With r2SCAN+rVV10, we obtain for amorphous B0.7Ca0.3O0.55N0.53 (remark: a learned potential made the glass) a mean bond length of 1.918 Å and a formation energy of -1.97 eV/atom.
With r2SCAN+rVV10, we obtain for amorphous Si0.48B0.27Mg0.25O1.17N0.29 (remark: a learned potential made the glass) a mean bond length of 1.717 Å and a formation energy of -2.45 eV/atom.